{"compound": "Ni₅GaP", "space_group": "No. 123", "system": "(100)-plane biaxial strain: -2%", "method": "v2-sregTM", "DOS within ~0.2 eV of E_F [states/eV per atom]": 0.178}
{"compound": "bismuth nickel oxide (BiNiO₃)", "space_group": "No. 221", "method": "LDA+SOC", "remark": "doubtful: it includes the strain energy of another functional's geometry", "total energy with respect to the R3̄c structure [meV per atom]": 75.21}
{"compound": "Fe₇Pd", "space_group": "No. 47", "method": "r2SCAN", "lowest zone-center optical phonon frequency (negative if imaginary) [cm-1]": 92.35}
{"compound": "K₂PdS₂", "space_group": "No. 36", "method": "vdW-DF-C09", "cell volume per atom [Å3/atom]": 24.0}
{"compound": "C₄H₉NO₄Se", "space_group": "No. 7", "system": "at p = 4.5 GPa", "method": "LDA", "electron effective mass m* [m_e]": 2.51}
{"compound": "Ta2Co3NiSi4", "space_group": "P-4m2", "system": "on the lattice of Hf2Co3NiSi4", "method": "vdW-DF-cx", "DOS within ~0.2 eV of E_F [states/eV per atom]": 0.617, "spin polarization ratio near the Fermi energy [%]": -7.42, "maximum local spin moment [μ_B]": 0.457}
{"compound": "TiRhCoTl", "space_group": "No. 216", "method": "PBEsol", "ΔH_f [eV per atom]": -0.19}
{"compound": "EuAuTeF", "space_group": "No. 129", "method": "PBEsol", "cell volume per atom [Å3/atom]": 20.8}
{"compound": "Ti2V4MoWGe4", "space_group": "Cm", "method": "BEEF-vdW", "remark": "doubtful: it includes the strain energy of another functional's geometry", "ΔH_f [eV per atom]": -0.10}
{"compound": "NbVS₂Se₂", "space_group": "No. 164", "method": "rMS-RPBEl", "net spin moment [μ_B/atom]": 0.19}
{"compound": "BaScAuSe₃", "space_group": "No. 11", "method": "PET-OMAD-S (machine-learned potential)", "ΔH_f [eV per atom]": -1.41}
{"compound": "W₂MoReSe₈", "space_group": "No. 44", "method": "vdW-DF3-opt1", "DOS within ~0.4 eV of E_F [states/eV per atom]": 0.232}
{"compound": "C₁₀H₂₂MgN₄O₁₆P₄", "space_group": "No. 2", "system": "at p = 2 GPa", "method": "HSE06+D3(BJ)", "calculated min. direct gap [eV]": 5.680, "m_h* (harmonic average over directions) [m_e]": 6.677}
{"compound": "BeCdGe2P4", "space_group": "I-4", "method": "r2SCAN", "cell volume per atom [Å3/atom]": 19.9}
{"compound": "scrutinyite-type tin(IV) oxide", "method": "PBEsol", "onset of the high-absorption region (α ≥ 10/μm) [eV]": 3.409, "589 nm reflectivity [%]": 15.53, "refractive index at 589 nm": 2.286, "optical constant k at λ = 589 nm": 0.163, "refractive index at 193 nm": 2.243, "optical constant k at λ = 193 nm": 0.729, "measured": "SnO2 (P42/mnm): refractive index 2 (mean index)"}
{"compound": "Sr2YFeO6", "space_group": "Fm-3m", "method": "PBEsol", "isotropic shear modulus μ (Hill approximation) [GPa]": 63.81, "Young's modulus (Voigt–Reuss–Hill average) [GPa]": 168.1, "C11 [GPa]": 291.7, "C12 [GPa]": 83.96, "C44 [GPa]": 45.55, "maximum local spin moment [μ_B]": 2.363}
{"compound": "NiPd₂Sn₄", "space_group": "No. 8", "method": "MACE-MPA-0 (machine-learned potential)", "ΔH_f [eV per atom]": -0.38}
{"compound": "TlNbOBr4", "space_group": "C2", "system": "+0.8% biaxial strain in the (010) plane", "method": "rev-vdW-DF2", "calculated VBM–CBM gap [eV]": 1.07}
{"compound": "Y4Si5Ge", "space_group": "C2/m", "system": "+1% uniaxial strain along [001], other dimensions held", "method": "MACE-MPA-0 (machine-learned potential)", "energy relative to the unstrained structure [meV per atom]": 0.840, "tension-positive uniaxial stress [GPa]": 1.300}
{"compound": "CrNi", "space_group": "Pm-3m", "method": "r2SCAN", "net spin moment [μ_B/atom]": 0.00}
{"compound": "ordered VRhGa₀.₅Al₀.₅", "space_group": "No. 187", "method": "HSE06", "DOS within ~0.2 eV of E_F [states/eV per atom]": 0.312}
{"compound": "FeCu₂Al₄", "space_group": "No. 166", "system": "R3̄m-ordered, unlike-pair fraction 50%", "method": "PBEsol", "remark": "doubtful: the average over energy may be far from the value at the Fermi level itself, and can even change the other way", "DOS within ~0.4 eV of E_F [states/eV per atom]": 0.422}
{"compound": "La2Pd2O7", "space_group": "Fd-3m", "method": "PET-MAD-S 1.6 (machine-learned potential)", "compression modulus [GPa]": 177}
{"compound": "HfPdCu", "space_group": "No. 107", "method": "SevenNet-l3i5 (machine-learned potential)", "remark": "without LO-TO splitting", "highest optical phonon frequency at Γ [cm-1]": 204}
{"compound": "Hf₅Pd₂", "space_group": "No. 139", "method": "LDA", "DOS within ~0.2 eV of E_F [states/eV per atom]": 1.159}
{"compound": "Ta₄Rh₅P₅", "space_group": "No. 82", "system": "at p = 4 GPa", "method": "vdW-DF2", "calculated min. direct gap [eV]": 1.111}
{"compound": "CFN", "space_group": "I4mm", "method": "HSE06+D3", "remark": "doubtful: two programs disagree under rVV10", "a-axis lattice constant [angstrom]": 4.341}
{"compound": "lanthanum yttriate (LaYO₃)", "space_group": "No. 148", "system": "R3̄-ordered, unlike-pair fraction 56%", "method": "PBEsol", "remark": "doubtful: a label or description may not fit the structure that was computed", "ΔE relative to the R3̄ ordered structure (61% unlike pairs) [meV per atom]": -7.952}
{"compound": "W₄IrPt₃", "space_group": "No. 42", "method": "PET-OMat-S (machine-learned potential)", "cell volume per atom [Å3/atom]": 15.4}
{"compound": "TiPd₂In", "space_group": "No. 123", "method": "r2SCAN", "C13 [GPa]": 115.8, "C33 [GPa]": 169.1, "C44 [GPa]": 49.63, "isotropic Poisson ratio (VRH)": 0.374}
{"compound": "CH₆F₆N₃As", "space_group": "No. 166", "system": "at p = 4.5 GPa", "method": "HSE06+D3(BJ)", "calculated min. direct gap [eV]": 5.271}
{"compound": "Sn₃Ge₂Si₇", "space_group": "No. 8", "system": "uniaxially strained by +2.4% along [001], zero transverse strain", "method": "r2SCAN", "DOS within ~0.4 eV of E_F [states/eV per atom]": 0.090, "energy relative to the unstrained structure [meV per atom]": 5.039, "tension-positive uniaxial stress [GPa]": 2.878}